DFT-r2SCAN gives CaVO2(PO4) (space group P21/c, No. 14) an electric field gradient V_zz at Ca of 2.23 ×10²¹ V/m², a Ca quadrupolar asymmetry parameter η_Q of 0.82, a magnitude of the Ca quadrupole coupling constant of 2.20 MHz, a highest-frequency Ca NQR line of 0.438 MHz, an electric field gradient V_zz at V of -7.08 ×10²¹ V/m² and a V quadrupolar asymmetry parameter η_Q of 0.62.